DFT results

a-InGaZnO (In:Ga:Zn = 3:2:1), O atom (bonded to 4 In; 2.76 Å from the defect) at an O vacancy with one H 6.8 Å away (charge +1; as H on metal; the missing O was bonded to 2 In, 1 Ga and 1 Zn; the metals nearest to the vacant site are Zn at 1.9 Å, In at 1.9 Å, Ga at 2.3 Å, In at 2.5 Å and In at 3.4 Å); r2SCAN (remark: not checked against measurements; a learned potential made the glass; includes a lasting rearrangement of the glass; without the cell's charged background, about 0.2 eV higher per unit of positive charge; with the core hole its sign may differ); O 1s binding energy shift in the initial-state approximation, relative to the O mean in the pristine film: -0.27 eV; initial-state oxygen 1s core-electron binding energy minus that of the same atom without the defect: 0.22 eV
amorphous InGaZnO4, O atom (bonded to 2 In, 1 Ga and 1 Zn; 3.36 Å from the defect) at an O vacancy holding one H (charge -1; as H on metal; the missing O was bonded to 2 Ga and 1 Zn; nearest metals Ga at 1.4 Å, Zn at 1.9 Å, Ga at 2.3 Å, Ga at 3.0 Å and Zn at 3.4 Å); r2SCAN (remark: not checked against measurements; a learned potential made the glass; it may ionize in a larger cell; metals trap two of the electrons, and in HSE06 such forms are almost never as stable as charge +1; without the cell's charged background, about 0.2 eV higher per unit of positive charge; with the core hole its sign may differ); O 1s binding energy shift in the initial-state approximation, relative to the O mean in the pristine film: -0.19 eV; initial-state oxygen 1s core-electron binding energy minus that of the same atom without the defect: -0.21 eV
amorphous gallium zinc oxide with an atomic Ga:Zn ratio of 2:1, O atom (bonded to 2 Ga and 1 Zn; 2.50 Å from the defect) at an O vacancy holding one H (charge +1; as H on metal; the missing O was bonded to 3 Ga; nearest metals Ga at 1.6 Å, Ga at 2.2 Å, Ga at 2.7 Å, Zn at 3.2 Å and Ga at 3.5 Å); r2SCAN (remark: not checked against measurements; a learned potential made the glass; without the cell's charged background, about 0.2 eV higher per unit of positive charge; with the core hole its sign may differ); O 1s binding energy shift in the initial-state approximation, relative to the O mean in the pristine film: 0.10 eV; initial-state oxygen 1s core-electron binding energy minus that of the same atom without the defect: 0.27 eV
a-InGaZnO (In:Ga:Zn = 2:3:1), O atom (bonded to 1 In and 2 Ga; to 1 In and 3 Ga without the defect; 3.96 Å from the defect) at interstitial H (charge +1; as a hydroxyl; nearest metals Ga at 2.4 Å, Ga at 2.6 Å, In at 2.7 Å, Ga at 2.8 Å and Ga at 3.0 Å); r2SCAN (remark: not checked against measurements; a learned potential made the glass; without the cell's charged background, about 0.2 eV higher per unit of positive charge; with the core hole its sign may differ); O 1s binding energy shift in the initial-state approximation, relative to the O mean in the pristine film: 0.52 eV; initial-state oxygen 1s core-electron binding energy minus that of the same atom without the defect: 0.04 eV
a-InGaZnO (In:Ga:Zn = 1:4:1), O atom (bonded to 3 Ga; 2.75 Å from the defect) (the higher in shift of 2 such) at interstitial H (charge -1; as H on metal; nearest metals Ga at 1.7 Å, Zn at 1.8 Å, Ga at 2.8 Å, Ga at 3.0 Å and Ga at 3.1 Å); r2SCAN (remark: not checked against measurements; a learned potential made the glass; usually not the lowest form at this charge; without the cell's charged background, about 0.2 eV higher per unit of positive charge; with the core hole its sign may differ); O 1s binding energy shift in the initial-state approximation, relative to the O mean in the pristine film: -0.20 eV; initial-state oxygen 1s core-electron binding energy minus that of the same atom without the defect: -0.06 eV
amorphous In-Ga-Zn oxide (In:Ga:Zn = 4:1:1), O atom (bonded to 2 In and 2 Ga; 2.70 Å from the defect) at an O vacancy holding two H (charge 0; as two H on metals; the missing O was bonded to 4 In; nearest metals In at 2.1 Å, In at 2.2 Å, In at 2.3 Å, In at 2.4 Å and Ga at 3.2 Å); r2SCAN (remark: not checked against measurements; a learned potential made the glass; with the core hole its sign may differ); O 1s binding energy shift in the initial-state approximation, relative to the O mean in the pristine film: 0.36 eV; initial-state oxygen 1s core-electron binding energy minus that of the same atom without the defect: -0.21 eV
amorphous indium gallium oxide with an atomic In:Ga ratio of 1:1, O atom (bonded to 2 In and 1 Ga; to 1 In and 2 Ga without the defect; 1.95 Å from the defect) at an O vacancy (charge +2; the missing O was bonded to 4 In; nearest metals In at 2.1 Å, In at 2.2 Å, In at 2.2 Å, In at 2.2 Å and Ga at 3.4 Å); r2SCAN (remark: not checked against measurements; a learned potential made the glass; without the cell's charged background, about 0.2 eV higher per unit of positive charge; with the core hole its sign may differ); O 1s binding energy shift in the initial-state approximation, relative to the O mean in the pristine film: -0.33 eV; initial-state oxygen 1s core-electron binding energy minus that of the same atom without the defect: 0.15 eV
amorphous indium gallium oxide with an atomic In:Ga ratio of 2:1, O atom (bonded to 3 In and 1 Ga; 3.76 Å from the defect) at an O vacancy holding one H (charge -1; as H on metal; the missing O was bonded to 2 In and 1 Ga; nearest metals Ga at 1.9 Å, In at 2.1 Å, In at 2.3 Å, In at 3.2 Å and Ga at 3.3 Å); r2SCAN (remark: not checked against measurements; a learned potential made the glass; metals trap two of the electrons, and in HSE06 such forms are almost never as stable as charge +1; without the cell's charged background, about 0.2 eV higher per unit of positive charge; with the core hole its sign may differ); O 1s binding energy shift in the initial-state approximation, relative to the O mean in the pristine film: -0.12 eV; initial-state oxygen 1s core-electron binding energy minus that of the same atom without the defect: -0.45 eV
amorphous Ga2O3, O atom (bonded to 3 Ga; 3.19 Å from the defect) (the higher in shift of 2 such) at interstitial H (charge -1; as a hydroxyl; nearest metals Ga at 2.4 Å, Ga at 2.5 Å, Ga at 2.6 Å, Ga at 2.6 Å and Ga at 2.9 Å); r2SCAN (remark: not checked against measurements; a learned potential made the glass; metals trap two of the electrons; includes a lasting rearrangement of the glass; without the cell's charged background, about 0.2 eV higher per unit of positive charge; with the core hole its sign may differ); O 1s binding energy shift in the initial-state approximation, relative to the O mean in the pristine film: -0.11 eV; initial-state oxygen 1s core-electron binding energy minus that of the same atom without the defect: 0.13 eV
amorphous indium zinc oxide with an atomic In:Zn ratio of 1:3, O atom (bonded to 4 Zn; 3.26 Å from the defect) at an O vacancy holding one H (charge +1; as H on metal; the missing O was bonded to 2 In and 2 Zn; nearest metals Zn at 1.9 Å, Zn at 2.2 Å, In at 2.4 Å, In at 2.4 Å and Zn at 3.1 Å); r2SCAN (remark: not checked against measurements; a learned potential made the glass; without the cell's charged background, about 0.2 eV higher per unit of positive charge; with the core hole its sign may differ); O 1s binding energy shift in the initial-state approximation, relative to the O mean in the pristine film: 0.17 eV; initial-state oxygen 1s core-electron binding energy minus that of the same atom without the defect: 0.06 eV
glassy In2O3, O atom (bonded to 3 In; 2.73 Å from the defect) at interstitial H (charge -1; as a hydroxyl; nearest metals In at 2.4 Å, In at 2.5 Å, In at 2.7 Å, In at 2.9 Å and In at 2.9 Å); r2SCAN (remark: not checked against measurements; a learned potential made the glass; it may ionize in a larger cell; metals trap two of the electrons, and in HSE06 such forms are almost never as stable as charge +1; includes a lasting rearrangement of the glass; without the cell's charged background, about 0.2 eV higher per unit of positive charge; with the core hole its sign may differ); O 1s binding energy shift in the initial-state approximation, relative to the O mean in the pristine film: -0.46 eV; initial-state oxygen 1s core-electron binding energy minus that of the same atom without the defect: -0.36 eV
amorphous indium zinc oxide with an atomic In:Zn ratio of 1:1, O vacancy holding two H (charge 0); r2SCAN (remark: not checked against measurements; a learned potential made the glass; with the core hole its sign may differ; some sites aren't minima in HSE06; some sites include a lasting rearrangement of the glass); ΔBE(O 1s) (initial state, with defect minus without for the same atoms, mean over O at r ≤ 4 Å from the defect, 7-site average): -0.02 eV; defect-induced change in the average initial-state 1s binding energy of the same oxygen atoms within 4 Å of the defect (minimum across 7 sites): -0.16 eV; initial-state O 1s BE shift (avg. over O within 4 Å of the defect vs. same atoms without it, max. of 7 sites): 0.12 eV; 1σ of the initial-state O 1s ΔBE across 7 sites (mean over O within 4 Å of the defect, vs. the same atoms without the defect): 0.09 eV
a-InGaZnO (In:Ga:Zn = 2:1:3), O atom (bonded to 2 In and 1 Zn; 3.36 Å from the defect) at an O vacancy (charge +2; the missing O was bonded to 2 In and 1 Zn; nearest metals Zn at 2.3 Å, In at 2.3 Å, In at 2.8 Å, In at 3.1 Å and In at 3.2 Å); r2SCAN (remark: not checked against measurements; a learned potential made the glass; without the cell's charged background, about 0.2 eV higher per unit of positive charge; with the core hole its sign may differ); O 1s binding energy shift in the initial-state approximation, relative to the O mean in the pristine film: -0.27 eV; initial-state oxygen 1s core-electron binding energy minus that of the same atom without the defect: 0.11 eV
amorphous indium zinc oxide with an atomic In:Zn ratio of 1:2, O atom (bonded to 1 In and 2 Zn; 2.53 Å from the defect) at an O vacancy with two H 4.1 and 4.2 Å away (charge 0; as two H on metals; the missing O was bonded to 4 In; the metals nearest to the vacant site are In at 2.3 Å, In at 2.6 Å, In at 2.6 Å, In at 2.8 Å and Zn at 3.0 Å); r2SCAN (remark: not checked against measurements; a learned potential made the glass; with the core hole its sign may differ); O 1s binding energy shift in the initial-state approximation, relative to the O mean in the pristine film: 0.08 eV; initial-state oxygen 1s core-electron binding energy minus that of the same atom without the defect: -0.12 eV
a-InGaZnO (In:Ga:Zn = 1:3:6), O atom (bonded to 4 Zn; 3.09 Å from the defect) at interstitial H (charge +1; as a hydroxyl; nearest metals Zn at 2.4 Å, Zn at 2.4 Å, Zn at 2.5 Å, Ga at 2.6 Å and Zn at 2.6 Å); r2SCAN (remark: not checked against measurements; a learned potential made the glass; without the cell's charged background, about 0.2 eV higher per unit of positive charge; with the core hole its sign may differ); O 1s binding energy shift in the initial-state approximation, relative to the O mean in the pristine film: -0.20 eV; initial-state oxygen 1s core-electron binding energy minus that of the same atom without the defect: -0.04 eV
a-InGaZnO (In:Ga:Zn = 3:1:1), O atom (bonded to 3 In and 1 Zn; 2.44 Å from the defect) at interstitial H (charge +1; as a hydroxyl; nearest metals In at 2.4 Å, Zn at 2.5 Å, Zn at 2.6 Å, In at 2.6 Å and In at 2.6 Å); r2SCAN (remark: not checked against measurements; a learned potential made the glass; without the cell's charged background, about 0.2 eV higher per unit of positive charge; with the core hole its sign may differ); O 1s binding energy shift in the initial-state approximation, relative to the O mean in the pristine film: -0.05 eV; initial-state oxygen 1s core-electron binding energy minus that of the same atom without the defect: 0.06 eV
amorphous In-Ga-Zn oxide (In:Ga:Zn = 1:3:2), O atom (bonded to 2 In, 1 Ga and 1 Zn; 3.46 Å from the defect) at an O vacancy holding one H (charge +1; as H on metal; the missing O was bonded to 2 In and 1 Ga; nearest metals In at 1.9 Å, In at 2.1 Å, Ga at 2.8 Å, Zn at 3.3 Å and Ga at 3.4 Å); r2SCAN (remark: not checked against measurements; a learned potential made the glass; without the cell's charged background, about 0.2 eV higher per unit of positive charge; with the core hole its sign may differ); O 1s binding energy shift in the initial-state approximation, relative to the O mean in the pristine film: 0.24 eV; initial-state oxygen 1s core-electron binding energy minus that of the same atom without the defect: 0.14 eV
a-InGaZnO (In:Ga:Zn = 1:2:1), O atom (bonded to 2 In and 1 Ga; 3.65 Å from the defect) at an O vacancy (charge 0; the missing O was bonded to 1 In and 2 Ga; nearest metals Ga at 1.6 Å, In at 1.9 Å, Ga at 2.4 Å, Zn at 2.8 Å and In at 3.6 Å); r2SCAN (remark: not checked against measurements; a learned potential made the glass; with the core hole its sign may differ); O 1s binding energy shift in the initial-state approximation, relative to the O mean in the pristine film: -0.33 eV; initial-state oxygen 1s core-electron binding energy minus that of the same atom without the defect: -0.16 eV
amorphous indium gallium oxide with an atomic In:Ga ratio of 3:1, O atom (bonded to 3 In and 1 Ga; 3.79 Å from the defect) at an O vacancy with one H 2.3 Å away (charge -1; as H on metal; the missing O was bonded to 3 In; the metals nearest to the vacant site are In at 1.3 Å, In at 2.0 Å, In at 2.5 Å, In at 3.7 Å and In at 3.8 Å); r2SCAN (remark: not checked against measurements; a learned potential made the glass; the structure isn't a minimum in HSE06; it may ionize in a larger cell; metals trap two of the electrons, and in HSE06 such forms are almost never as stable as charge +1; without the cell's charged background, about 0.2 eV higher per unit of positive charge; with the core hole its sign may differ); O 1s binding energy shift in the initial-state approximation, relative to the O mean in the pristine film: 0.08 eV; initial-state oxygen 1s core-electron binding energy minus that of the same atom without the defect: -0.06 eV
amorphous In-Ga-Zn oxide (In:Ga:Zn = 1:1:2), O atom (bonded to 1 Ga and 3 Zn; 2.60 Å from the defect) at an O vacancy holding one H (charge -1; as H on metal; the missing O was bonded to 2 Ga and 1 Zn; nearest metals Ga at 1.5 Å, Ga at 1.7 Å, Zn at 2.1 Å, Zn at 3.2 Å and Zn at 3.4 Å); r2SCAN (remark: not checked against measurements; a learned potential made the glass; metals trap two of the electrons, and in HSE06 such forms are almost never as stable as charge +1; without the cell's charged background, about 0.2 eV higher per unit of positive charge; with the core hole its sign may differ); O 1s binding energy shift in the initial-state approximation, relative to the O mean in the pristine film: 0.36 eV; initial-state oxygen 1s core-electron binding energy minus that of the same atom without the defect: -0.33 eV
a-InGaZnO (In:Ga:Zn = 2:1:1), O atom (bonded to 2 In and 1 Ga; 3.47 Å from the defect) at an O vacancy holding two H (charge 0; as two H on metals; the missing O was bonded to 3 In; nearest metals In at 1.9 Å, In at 2.1 Å, In at 2.3 Å, In at 3.1 Å and Ga at 3.4 Å); r2SCAN (remark: not checked against measurements; a learned potential made the glass; with the core hole its sign may differ); O 1s binding energy shift in the initial-state approximation, relative to the O mean in the pristine film: -0.16 eV; initial-state oxygen 1s core-electron binding energy minus that of the same atom without the defect: 0.04 eV
amorphous Ga-Zn oxide (Ga:Zn = 1:5), O atom (bonded to 4 Zn; 3.17 Å from the defect) at an O vacancy (charge 0; the missing O was bonded to 1 Ga and 3 Zn; nearest metals Ga at 1.4 Å, Zn at 1.7 Å, Zn at 2.0 Å, Zn at 2.3 Å and Zn at 3.4 Å); r2SCAN (remark: not checked against measurements; a learned potential made the glass; with the core hole its sign may differ); O 1s binding energy shift in the initial-state approximation, relative to the O mean in the pristine film: 0.17 eV; initial-state oxygen 1s core-electron binding energy minus that of the same atom without the defect: -0.19 eV
amorphous indium zinc oxide with an atomic In:Zn ratio of 1:5, O atom (bonded to 1 In and 3 Zn; 2.62 Å from the defect) (the lower in shift of 2 such) at an O vacancy with one H 2.7 Å away (charge -1; as H on metal; the missing O was bonded to 4 Zn; the metals nearest to the vacant site are Zn at 1.6 Å, Zn at 1.7 Å, Zn at 1.7 Å, Zn at 2.8 Å and Zn at 3.1 Å); r2SCAN (remark: not checked against measurements; a learned potential made the glass; metals trap two of the electrons, and in HSE06 such forms are almost never as stable as charge +1; without the cell's charged background, about 0.2 eV higher per unit of positive charge; with the core hole its sign may differ); O 1s binding energy shift in the initial-state approximation, relative to the O mean in the pristine film: -0.30 eV; initial-state oxygen 1s core-electron binding energy minus that of the same atom without the defect: -0.44 eV
a-InGaZnO (In:Ga:Zn = 4:2:3), O atom (bonded to 3 In and 1 Zn; 3.45 Å from the defect) at an O vacancy (charge 0; the missing O was bonded to 2 In and 1 Zn; nearest metals In at 1.8 Å, Zn at 2.0 Å, In at 2.1 Å, In at 3.5 Å and Ga at 3.5 Å); r2SCAN (remark: not checked against measurements; a learned potential made the glass; with the core hole its sign may differ); O 1s binding energy shift in the initial-state approximation, relative to the O mean in the pristine film: 0.01 eV; initial-state oxygen 1s core-electron binding energy minus that of the same atom without the defect: -0.02 eV
amorphous indium zinc oxide with an atomic In:Zn ratio of 5:1, O atom (bonded to 3 In; 3.96 Å from the defect) at interstitial H (charge +1; as a hydroxyl; nearest metals In at 2.6 Å, In at 2.6 Å, In at 2.6 Å, In at 2.8 Å and In at 3.4 Å); r2SCAN (remark: not checked against measurements; a learned potential made the glass; without the cell's charged background, about 0.2 eV higher per unit of positive charge; with the core hole its sign may differ); O 1s binding energy shift in the initial-state approximation, relative to the O mean in the pristine film: -0.27 eV; initial-state oxygen 1s core-electron binding energy minus that of the same atom without the defect: 0.24 eV
a-InGaZnO (In:Ga:Zn = 2:1:2), O atom (bonded to 1 In, 1 Ga and 1 Zn; 2.77 Å from the defect) at interstitial H (charge -1; as a hydroxyl; nearest metals In at 2.7 Å, Zn at 2.7 Å, Zn at 2.7 Å, Ga at 2.9 Å and Zn at 3.0 Å); r2SCAN (remark: not checked against measurements; a learned potential made the glass; metals trap two of the electrons, and in HSE06 such forms are almost never as stable as charge +1; includes a lasting rearrangement of the glass; without the cell's charged background, about 0.2 eV higher per unit of positive charge; with the core hole its sign may differ); O 1s binding energy shift in the initial-state approximation, relative to the O mean in the pristine film: -0.72 eV; initial-state oxygen 1s core-electron binding energy minus that of the same atom without the defect: -0.30 eV
amorphous Ga-Zn oxide (Ga:Zn = 1:1), O atom (bonded to 1 Ga and 2 Zn; 2.83 Å from the defect) at interstitial H (charge -1; as H on metal; nearest metals Zn at 1.6 Å, Zn at 1.8 Å, Ga at 3.1 Å, Ga at 3.1 Å and Zn at 3.3 Å); r2SCAN (remark: not checked against measurements; a learned potential made the glass; usually not the lowest form at this charge; without the cell's charged background, about 0.2 eV higher per unit of positive charge; with the core hole its sign may differ); O 1s binding energy shift in the initial-state approximation, relative to the O mean in the pristine film: -0.73 eV; initial-state oxygen 1s core-electron binding energy minus that of the same atom without the defect: -0.17 eV
a-InGaZnO (In:Ga:Zn = 5:1:3), O atom (bonded to 2 In and 1 Ga; 3.28 Å from the defect) at an O vacancy (charge +2; the missing O was bonded to 2 In and 2 Zn; nearest metals Zn at 2.4 Å, In at 2.6 Å, Zn at 2.6 Å, In at 2.7 Å and In at 3.3 Å); r2SCAN (remark: not checked against measurements; a learned potential made the glass; includes a lasting rearrangement of the glass; without the cell's charged background, about 0.2 eV higher per unit of positive charge; with the core hole its sign may differ); O 1s binding energy shift in the initial-state approximation, relative to the O mean in the pristine film: -0.06 eV; initial-state oxygen 1s core-electron binding energy minus that of the same atom without the defect: -0.18 eV
amorphous gallium zinc oxide with an atomic Ga:Zn ratio of 5:1, O atom (bonded to 2 Ga and 1 Zn; 2.92 Å from the defect) at interstitial H (charge -1; as H on metal; nearest metals Ga at 1.5 Å, Zn at 2.0 Å, Ga at 3.0 Å, Ga at 3.3 Å and Ga at 3.3 Å); r2SCAN (remark: not checked against measurements; a learned potential made the glass; usually not the lowest form at this charge; includes a lasting rearrangement of the glass; without the cell's charged background, about 0.2 eV higher per unit of positive charge; with the core hole its sign may differ); O 1s binding energy shift in the initial-state approximation, relative to the O mean in the pristine film: 0.01 eV; initial-state oxygen 1s core-electron binding energy minus that of the same atom without the defect: 0.07 eV
amorphous indium gallium oxide with an atomic In:Ga ratio of 1:2, O atom (bonded to 1 In and 2 Ga; 2.83 Å from the defect) at an O vacancy holding one H (charge -1; as H on metal; the missing O was bonded to 2 In and 2 Ga; nearest metals In at 1.8 Å, Ga at 2.0 Å, In at 2.1 Å, Ga at 2.5 Å and Ga at 3.7 Å); r2SCAN (remark: not checked against measurements; a learned potential made the glass; metals trap two of the electrons, and in HSE06 such forms are almost never as stable as charge +1; without the cell's charged background, about 0.2 eV higher per unit of positive charge; with the core hole its sign may differ); O 1s binding energy shift in the initial-state approximation, relative to the O mean in the pristine film: -0.68 eV; initial-state oxygen 1s core-electron binding energy minus that of the same atom without the defect: -0.01 eV